Calculated properties

| formula | case | theory | result |
|---|---|---|---|
| L12 AgPd3 | - | PET-OMAD-S (machine-learned potential) | ΔH_f 0.0 eV/atom |
| D022 Al3Nb | +2% uniaxial strain along [110] | PET-MAD-S 1.6 (machine-learned potential) | elastic strain energy 5.304 meV per atom; uniaxial normal stress (compression negative) 5.243 GPa |